First-principles data

At the hybrid DFT (HSE06) level, wurtzite Al0.83Sc0.17N with Lu on 4.17% of the cation sites (stress-free, one quasi-random Al38Sc8Lu2N48 cell, single domain) (remark: not checked against measurements) shows a stiffness matrix element C11 of 337 GPa, a stiffness matrix element C12 of 144 GPa, a stiffness matrix element C13 of 127 GPa, a stiffness matrix element C33 of 271 GPa and a stiffness matrix element C44 of 105 GPa. At the PBEsol on r2SCAN+rVV10 geometries level, scandium replacing aluminum paired with oxygen replacing nitrogen at the 180-degree domain wall on (10-10) in wurtzite AlN (zigzag inversion domain boundary IDB*, charge state +1, defect at fractional coordinates (0.333, 0.667, 0) and (-0.333, 0.333, 0) of the non-polar parent cell, one defect per 185 Å² of wall) (remark: not checked against measurements; uncorrected for its images' field, which can attract the wall) shows a binding energy between defect and domain wall, Eb > 0 for attraction of 0.226 eV and an unsigned energy difference of the defect between the two domains of 0.000 eV. At the DFT (LDA) level, Si-doped zinc-blende Al0.67Sc0.33N (12.5% of cation sites) with 4.17% compensating cation vacancies (fully relaxed, single Al24Sc16Si6N48 SQS) (remark: not checked against measurements) shows an a of 4.478 Å. At the optB88-vdW//rev-vdW-DF2 level, PF adsorbed on Al/Ni-terminated NiAl(110) (remark: the same calculation in rev-vdW-DF2 missed its lab check) shows a formation energy E_f with respect to gaseous HF, PH3 and H2 of -1.36 eV. At the transition-state theory on optB88-vdW//r2SCAN+rVV10 level, the reaction Mo(CO)6 → Mo(CO)5* + CO at a full inhibitor layer of butylphosphonic acid (bound by BuPO3H2 + OH* → PC4H10O3* + H2O; 5.4 per nm²) on a-Al2O3 with a surface OH coverage of 7.2 per nm² (lateral cell area 1.11 nm², under 10 Pa of gas) (remark: not checked against measurements; a structure isn't fully relaxed; from a constrained structure, not a true saddle; one patch of a glass that a learned potential made; the reference layer relaxed to a lower form; the slab has a lower form; with estimated vibrations) shows a log10 of the rate constant from the adsorbed state in s⁻¹ at 250 °C of -108.5. At the r2SCAN ΔSCF on r2SCAN+rVV10 geometries level, a C atom (in C6H17HfN2O; bonded to 2 H, N and C; one of 2 alike) of the adsorbed product of the step O-Hf(NEtMe)3* + H2O → O-Hf(NEtMe)2(OH)* + HNEtMe (earlier: Hf(NEtMe)4 binds at O-H and loses NEtMe as HNEtMe) on hydroxylated monoclinic HfO2 (-111) facet with 2.3 terminal OH and 2.3 μ-OH groups per nm² (at a coverage of 0.76/nm²) (remark: its lab check passed, but had no case like this; the product may have lower forms) shows a C 1s core ionization energy (relative to the vacuum level of the surface with no adsorbate, calibrated using one experimental peak) of 290.76 eV. At the a collision-limit estimate on ωB97M-V//PBE0-D3(BJ) level, the gas-phase reaction AlH2(SMe) → AlH2 + SMe (remark: not checked against measurements) shows a log10 of an upper bound on the high-pressure rate constant in s⁻¹ at 200 °C of -24.7, a log10 of an upper bound on the high-pressure rate constant in s⁻¹ at 300 °C of -17.3 and a log10 of an upper bound on the high-pressure rate constant in s⁻¹ at 400 °C of -12.1. According to DFT (PBEsol), the band of the O-H stretch of hydrogen-bonded OH bonded to two Ga (the 2nd highest in wavenumber of 4 such; 2 modes per cell) on hydroxylated (010)-oriented β-Ga2O3 surface with 5.8 × 10¹⁴ terminal and 5.8 × 10¹⁴ bridging OH per cm² (1.4 nm² supercell) has an average bond length for the stretching mode of 1.027 Å. At the r2SCAN+rVV10 level, Pbcn-phase HfO2 with Sc substituting 6.25% of the cations, compensated by O vacancies at 1.56% of O sites (in-plane lattice fixed to the polar phase's (001) plane at -3% biaxial strain, most stable orientation of this phase, one Hf30Sc2O63 special quasirandom structure) (remark: not checked against measurements) shows a film energy relative to the polar orthorhombic phase (Pca2_1) film of 20.0 meV per formula unit. At the DFT (r2SCAN) level, an O atom (bonded to 2 In and 1 Ga; 3.62 Å from the defect) at interstitial H (charge +1; as a hydroxyl; nearest metals Zn at 2.4 Å, Zn at 2.5 Å, Zn at 2.6 Å, In at 2.7 Å and Zn at 2.9 Å) in InGaZnO4 (amorphous) (remark: not checked against measurements; a learned potential made the glass; includes a lasting rearrangement of the glass; without the cell's charged background, about 0.2 eV higher per unit of positive charge; with the core hole its sign may differ) shows a ΔEB(O 1s, initial state) with respect to the pristine-film O average of -0.20 eV and an O 1s binding energy shift in the initial-state approximation, relative to the same atom without the defect of 0.11 eV. According to ωB97M-V//r2SCAN+rVV10, bis(cyclopentadienyl)ruthenium adsorbed on a full inhibitor layer of acetic acid (bound by AcOH + NH2* → C2H3O2* + NH3; 4.3 per nm²) on amorphous Si3N4, surface groups: 4.3 NH2/nm² + 4.3 NH/nm² (1.16 nm² surface unit cell) (remark: not checked against measurements; one patch of a glass that a learned potential made; the slab has a lower form) has an adsorption energy for molecular (undissociated) adsorption, negative if favourable of -0.87 eV. At the CCSD(T) with measured sublimation enthalpies and rev-vdW-DF2's formation energy of the solid level, the reaction TiBr4(g) + 7/2 [AlH(CH3)2]2(g) → TiAl2(s) + 4 Al(CH3)2Br(g) + AlH2(CH3)(g) + 5 CH4(g) shows a 298 K reaction enthalpy of -1.67 eV.